Task: estimate the r²SCAN result for a freestanding 4.8-nm-thick (110)-oriented thin film of copper dialuminide in I4/mcm ([001] transport at 300 K, 45-atomic-layer slab with two Al-terminated surfaces, each cleaved 1.35 Å above the underlying Al layer) (remark: not checked against measurements).
Answer: ballistic conductance per width 52.4 G₀/nm, ballistic conductance per cross-sectional area 0.845 ×10¹⁵ S/m², ratio to the bulk's ballistic conductance per area 0.758 and ratio to the bulk's conductivity (at the same constant relaxation time) 0.630

Q: What does RPBE on rescaled r2SCAN geometries give for a freestanding 0.21-nm-thick (110)-oriented thin film of osmium monosilicide in Pm-3m (1 monolayer, 300 K, transport along [001]) (remark: not checked against measurements)?
A: The ballistic conductance per width is 4.45 G₀/nm, the ballistic conductance per cross-sectional area is 1.64 ×10¹⁵ S/m², the ratio to the bulk's ballistic conductance per area is 3.60, the ratio to the bulk's conductivity (at the same constant relaxation time) is 1.84 and the share of the ballistic conductance in the majority spin channel is 36 %.

Q: What does r²SCAN give for a freestanding 1.61-nm-thick (10-10)-oriented thin film of tantalum disilicide in P6222 ([0001] transport at 300 K, 23-atomic-layer slab with two Si-terminated surfaces, each cleaved 0.66 Å above the underlying Si layer) (remark: not checked against measurements)?
A: The ballistic conductance per width is 5.77 G₀/nm, the ballistic conductance per cross-sectional area is 0.277 ×10¹⁵ S/m², the ratio to the bulk's ballistic conductance per area is 0.832 and the ratio to the bulk's conductivity (at the same constant relaxation time) is 0.276.

Task: estimate the RPBE on rescaled r2SCAN geometries result for a freestanding 0.59-nm-thick (001)-oriented thin film of tantalum monoarsenide in I41md (asymmetric slab of 4 atomic layers, ordered H adlayer (8.4 atoms/nm²) on the Ta-terminated top surface, 300 K, transport along the higher-conductivity in-plane <100> direction) (remark: not checked against measurements; functionals differ widely on its moments).
Answer: ballistic conductance per width 4.28 G₀/nm, ballistic conductance per cross-sectional area 0.561 ×10¹⁵ S/m², ratio to the bulk's ballistic conductance per area 13.9, ratio to the bulk's conductivity (at the same constant relaxation time) 9.29, share of the ballistic conductance in the majority spin channel 46 % and ratio to the clean film's ballistic conductance (along the same crystal direction) 0.929

Q: What does RPBE on rescaled r2SCAN geometries give for a freestanding 0.22-nm-thick (100)-oriented thin film of tantalum(IV) carbide in Fm-3m (1 monolayer, 300 K, transport along [011]) (remark: not checked against measurements)?
A: The ballistic conductance per width (Fermi level shifted by -0.2 eV) is 2.08 G₀/nm, the ballistic conductance per width (Fermi level shifted by -0.1 eV) is 1.89 G₀/nm, the ballistic conductance per width (Fermi level shifted by +0.1 eV) is 1.74 G₀/nm and the ballistic conductance per width (Fermi level shifted by +0.2 eV) is 1.84 G₀/nm.

Q: What does RPBE on rescaled r2SCAN geometries give for a freestanding 1.18-nm-thick (100)-oriented thin film of Al1 Sc1 in Pm-3m (conduction along [010] at 300 K, 7 layers of atoms, each face ending in aluminum) (remark: not checked against measurements)?
A: The ballistic conductance per width (Fermi level shifted by -0.2 eV) is 6.65 G₀/nm, the ballistic conductance per width (Fermi level shifted by -0.1 eV) is 6.13 G₀/nm, the ballistic conductance per width (Fermi level shifted by +0.1 eV) is 5.41 G₀/nm and the ballistic conductance per width (Fermi level shifted by +0.2 eV) is 5.47 G₀/nm.

Q: What does RPBE on rescaled r2SCAN geometries give for a freestanding 1.9-nm-thick (10-10)-oriented thin film of Al3 Pt2 in P-3m1 (conduction along [1-210] at 300 K, 16 layers of atoms, each face ending in aluminum) (remark: not checked against measurements)?
A: The ballistic conductance per width is 9.62 G₀/nm, the ballistic conductance per cross-sectional area is 0.388 ×10¹⁵ S/m², the ratio to the bulk's ballistic conductance per area is 0.820 and the ratio to the bulk's conductivity (at the same constant relaxation time) is 0.756.

Task: estimate the RPBE on rescaled r2SCAN geometries result for a freestanding 1.39-nm-thick (111)-oriented thin film of titanium monoaluminide in P4/mmm (slab of 6 atomic layers, T = 300 K, current in the [1-10] direction, Miller indices based on the 4-atom cell) (remark: not checked against measurements; a lower magnetic state may have been missed).
Answer: ballistic conductance per width (Fermi level shifted by -0.2 eV) 10.4 G₀/nm, ballistic conductance per width (Fermi level shifted by -0.1 eV) 9.50 G₀/nm, ballistic conductance per width (Fermi level shifted by +0.1 eV) 9.07 G₀/nm and ballistic conductance per width (Fermi level shifted by +0.2 eV) 9.86 G₀/nm